DFT results

r2SCAN+rVV10 run on LiMg2(OH)2F3 in P3m1 (remark: or more) finished: maximum eigenvalue of the hole effective-mass tensor = 50 mₑ
DFT-r2SCAN run on (11-20) In2GaN3 surface in P6_1 finished: ionization energy = 5.37 eV
DFT-r2SCAN run on Al4As2Se3 in Imm2 finished: ΔH_f = -0.83 eV/atom
DFT-r2SCAN run on LiCa3NiO6 in R-3c finished: ΔH_f = -2.32 eV/atom
DFT-r2SCAN run on Ti3SbN in Pm-3m finished: D_calc = 6.25 g/cc, cohesive energy (E_coh) = 5.26 eV/atom, density of states at the Fermi level = 0.673 per eV per atom
DFT-r2SCAN run on Lu6Zr21C26 in Fm-3m, point defect V_{C}^0 finished: vacancy formation energy of the most electronegative element = 0.63 eV, vacancy-induced change in total magnetic moment = 0.06 Bohr magnetons
r2SCAN+rVV10 run on (112) Th4AgHg surface in I422 finished: surface formation energy = 1.38 J/m^2
r2SCAN+U run on SrLa3MgCoO8 in Amm2 finished: maximum magnetic moment on an individual atom = 2.96 Bohr magnetons, μ_0M = 0.25 T
r2SCAN+U run on CsNaMnAs2O6 in P2_1 finished: maximum magnetic moment on an individual atom = 4.09 Bohr magnetons, μ_0M = 0.00 T, ferromagnetic stabilization energy relative to the lowest competing magnetic order = -2.9 meV per magnetic atom
r2SCAN+rVV10 run on (001) LiMgCd2ZnInS6 surface in P2/m finished: semilocal IP = 6.91 eV, semilocal EA = 4.88 eV
DFT-r2SCAN run on Hf12C8Sb8Te in R-3m finished: maximum magnetic moment on an individual atom = 0.83 Bohr magnetons, μ_0M = 0.00 T, spin polarization ratio at the Fermi energy (absolute value) = 0.00 %, ferromagnetic stabilization energy relative to the lowest competing magnetic order = -4 meV per magnetic atom
DFT-r2SCAN run on (11-22) Y5Pd3 surface in P6_3/mcm finished: surface formation energy = 1.00 J/m^2
DFT-r2SCAN run on Sc2NiSb2 in P-4m2 finished: mean atomic volume = 21.7 A^3/atom
DFT-r2SCAN run on Ba8LaZn3Ta6O27 in P-31m, point defect V_{O}^0 finished: vacancy-induced change in total magnetic moment = 1.95 Bohr magnetons
DFT-HSE06 run on Ag3VSe4 in P-43m finished: theoretical bandgap = 1.57 eV
DFT-r2SCAN run on (10-12) YRh2 surface in P6_3/mmc finished: surface formation energy = 1.76 J/m^2